Task: estimate the r2SCAN-D4//ωB97X-D3(BJ) result for the gas-phase DI process e⁻ + PO2(OH) → 2e⁻ + PO2⁺ + OH (remark: not checked against measurements).
Answer: thermochemical threshold at 0 K 15.21 eV

Q: What does B2GP-PLYP-D3(BJ)//ωB97X-D3(BJ) give for the gas-phase dissociative electron attachment e⁻ + TaCl3(NEtMe) → TaCl2(NEtMe)⁻ + Cl (remark: not checked against measurements; a ground state's spin is unsure)?
A: The thermochemical threshold at 0 K is 3.85 eV.

Q: What does PBE0-D3(BJ)//ωB97X-D3(BJ) give for the gas-phase ion-pair formation e⁻ + GaH(OMe)2 → Ga(OMe)2⁺ + H⁻ + e⁻ (remark: not checked against measurements)?
A: The thermochemical threshold at 0 K is 10.08 eV.

Task: estimate the PBE0-D3(BJ)//ωB97X-D3(BJ) result for the gas-phase dissociative electron attachment e⁻ + Te(SMe)2 → Te(SMe)⁻ + SMe (remark: not checked against measurements).
Answer: thermochemical threshold at 0 K 0.27 eV

Task: estimate the r2SCAN-D4//ωB97X-D3(BJ) result for the gas-phase dissociative electron attachment e⁻ + Hf(NMe2)2(OH)2 → Hf(NMe2)2(OH)⁻ + OH (remark: not checked against measurements).
Answer: thermochemical threshold at 0 K 5.36 eV

Q: What does r2SCAN-D4//ωB97X-D3(BJ) give for the gas-phase dissociative electron attachment e⁻ + NbCl4(NHMe) → NbCl3(NHMe) + Cl⁻ (remark: not checked against measurements)?
A: The thermochemical threshold at 0 K is -0.34 eV.

Q: What does ωB97M-V//ωB97X-D3(BJ) give for CoH(CO)2⁻ formation through loss of neutral CO in DEA to gaseous CoH(CO)3 (remark: not checked against measurements; unsure, as CCSD(T) disagrees; the double hybrid and the other functionals disagree)?
A: The thermochemical threshold at 0 K is -0.05 eV.

Q: What does B2GP-PLYP-D3(BJ)//ωB97X-D3(BJ) give for the gas-phase dissociative ionization e⁻ + NbCl5(PH3) → NbCl4(PH3) + Cl⁺ + 2 e⁻ (remark: not checked against measurements)?
A: The thermochemical threshold at 0 K is 15.95 eV.

Q: What does CCSD(T)//ωB97X-D3(BJ) give for the gas-phase dissociative ionization e⁻ + SnH(OMe) → Sn(OMe)⁺ + H + 2 e⁻ (remark: not checked against measurements)?
A: The thermochemical threshold at 0 K is 9.10 eV.

Q: What does r2SCAN-D4//ωB97X-D3(BJ) give for the gas-phase ion-pair formation e⁻ + In(C5Me5)Me2 → InMe2⁺ + C5Me5⁻ + e⁻ (remark: not checked against measurements)?
A: The thermochemical threshold at 0 K is 6.82 eV.

Task: estimate the PBE0-D3(BJ)//ωB97X-D3(BJ) result for the dissociation of an isolated GeO(OH)2 molecule into Ge(OH)2 and O⁻ upon capture of a free electron (remark: not checked against measurements).
Answer: thermochemical threshold at 0 K 2.02 eV

Q: What does CCSD(T)//ωB97X-D3(BJ) give for the gas-phase ion-pair process e⁻ + InH(OH)2 → InH(OH)⁺ + OH⁻ + e⁻ (remark: not checked against measurements)?
A: The thermochemical threshold at 0 K is 9.15 eV.

Task: estimate the r2SCAN-D4//ωB97X-D3(BJ) result for the gas-phase dissociative electron attachment e⁻ + CrO2(OH)2 → CrO2(OH) + OH⁻ (remark: not checked against measurements; the double hybrid and the other functionals disagree).
Answer: thermochemical threshold at 0 K 2.18 eV

Task: estimate the B2GP-PLYP-D3(BJ)//ωB97X-D3(BJ) result for gas-phase dissociative attachment (e + Mg(NCO)2 → NCO⁻ + Mg(NCO)) (remark: not checked against measurements).
Answer: thermochemical threshold at 0 K 1.22 eV

Task: estimate the ωB97M-V//ωB97X-D3(BJ) result for MgI⁻ formation through loss of neutral OH in DEA to gaseous MgI(OH) (remark: not checked against measurements).
Answer: thermochemical threshold at 0 K 2.81 eV

Q: What does PBE0-D3(BJ)//ωB97X-D3(BJ) give for the reaction TiOF2(g) + e⁻ → TiF2⁺(g) + O(g) + 2e⁻ (remark: not checked against measurements)?
A: The thermochemical threshold at 0 K is 14.37 eV.